DFT results

r²SCAN+rVV10 predicts that Si₂H₆(ads) on clean Cu(100) (0.99 intact molecules per nm²) (remark: at best metastable, as a reacted form is lower in r2SCAN+rVV10) has a shortest bond from adsorbate Si to surface Cu of 2.37 Å, a shortest bond from adsorbate H to surface Cu of 1.62 Å, a largest change in Si-H bond length on adsorption of 0.190 Å and a largest change in Si-Si bond length on adsorption of -0.009 Å.